BaAgI3 [C2/m]
functional: optB88-vdW
remark: doubtful: it includes the strain energy of another functional's geometry
formation enthalpy: -1.50 eV/atom

InAl<sub>5</sub>P<sub>3</sub>Sb<sub>3</sub> [P3m1]
functional: r2SCAN
lattice parameter along the a axis: 4.151 Å
cell length c: 20.56 Å

SrIn<sub>2</sub>SnO<sub>6</sub> (11-20) surface [R-3], d<sub>slab</sub> = 11.1 Å
functional: r2SCAN
surface formation energy: 1.15 J m⁻²

In<sub>2</sub>Ga<sub>2</sub>P<sub>3</sub>As (11-20) surface [P3m1], d<sub>slab</sub> = 10.1 Å
functional: HISS
E<sub>vac</sub> − E<sub>VBM</sub>: 5.76 eV

Mg<sub>2</sub>CdHgTe<sub>4</sub> (11-20) surface [P3m1], d<sub>slab</sub> = 11.4 Å
functional: HSE06
CBM depth below vacuum: 3.67 eV

SrCa5S6 [C2/m], Bi substituting for S (site 1 of 2), 1 in 18
functional: PBEsol
ΔE<sub>sub</sub>: 4.75 eV

Zr<sub>5</sub>Ta<sub>3</sub>C<sub>4</sub> [Cm]
functional: HSE06
formation enthalpy: -0.69 eV/atom

SrZnO<sub>2</sub> (100) surface [Pna2<sub>1</sub>], d<sub>slab</sub> = 9.4 Å
functional: HSE06
E<sub>vac</sub> − E<sub>VBM</sub>: 4.45 eV

HfZr<sub>2</sub>Se<sub>3</sub>Te<sub>2</sub>S [Cm]
functional: HSE06+D3(BJ)
calculated electronic band gap: 0.32 eV

Cu<sub>6</sub>InSi [Pmm2], neutral H<sub>i</sub>, simulation box of 32 atoms
functional: r2SCAN
maximum displacement of a host atom from its unrelaxed position: 0.328 Å

Sc2AgAuAl2 [P3]
functional: r2SCAN
mean density of states in a window of roughly ±0.4 eV centred on E<sub>F</sub>: 0.364 states/eV per atom

Ba2LaRuO6 [R-3], point defect N_O, 1 in 18
functional: r2SCAN
remark: not the ground state
lattice parameter along the a axis: 6.022 Å
cell length c: 14.92 Å
mean dopant–nearest-neighbour distance: 1.670 Å
volume change per atom: 0.495 %

BaAuAl<sub>6</sub> [P4/mmm], Sn<sub>Al</sub> (5-fold site), substitution level 1/24
functional: LDA
mean density of states in a window of roughly ±0.4 eV centred on E<sub>F</sub>: 0.274 states/eV per atom

Y<sub>3</sub>C<sub>2</sub> [R-3m]
functional: AM05
mean density of states in a window of roughly ±0.2 eV centred on E<sub>F</sub>: 0.367 states/eV per atom

Zn<sub>2</sub>TiSnO<sub>6</sub> [R3]
functional: PET-MAD-S 1.6 (machine-learned potential)
bulk modulus B: 194 GPa

MnAuO<sub>3</sub> (100) surface [P2<sub>1</sub>/m], d<sub>slab</sub> = 4.4 Å
functional: r2SCAN+rVV10
remark: not the ground state
magnetic moment per atom: 0.80 μB per atom

Y<sub>2</sub>SiMoO<sub>8</sub> [C2], neutral Mo<sub>Y</sub> (site 1 of 2), simulation box of 24 atoms
functional: DD-RSH-CAM
remark: doubtful: the result may have an error that comes from the set-up or the analysis
calculated widest DOS gap near the Fermi level E<sub>F</sub>: 2.344 eV

Ga<sub>2</sub>S<sub>2</sub>Te [I4<sub>1</sub>md], Al<sub>Ga</sub>, substitution level 1/12
functional: DSH
calculated widest DOS gap near the Fermi level E<sub>F</sub>: 3.547 eV
calculated energy gap between occupied and unoccupied states: 3.547 eV

Cu3Au-type TiIr<sub>3</sub> (311) surface, d<sub>slab</sub> = 6.9 Å
functional: LDA
work function φ: 4.88 eV

Mg<sub>3</sub>Hg<sub>2</sub>Se<sub>5</sub> (100) surface [I-4m2], d<sub>slab</sub> = 8.5 Å
functional: PBEsol
E<sub>vac</sub> − E<sub>VBM</sub>: 5.61 eV

Cs<sub>3</sub>PtH<sub>5</sub> [P4/mbm], Rb<sub>Cs</sub> (14-fold site), substitution level 1/12
functional: LDA
remark: doubtful: it includes the strain energy of another functional's geometry
ΔE<sub>sub</sub>: 0.20 eV

AuInSn [P6<sub>3</sub>mc], neutral V<sub>Au</sub>, simulation box of 24 atoms
functional: TM
mean density of states in a window of roughly ±0.4 eV centred on E<sub>F</sub>: 0.425 states/eV per atom

Ti<sub>3</sub>Sn [Pm-3m], Sb<sub>Sn</sub>, substitution level 1/8
functional: HSE06
mean density of states in a window of roughly ±0.4 eV centred on E<sub>F</sub>: 0.899 states/eV per atom

SrScAs [P4/nmm]
functional: PBEsol
formation enthalpy: -0.93 eV/atom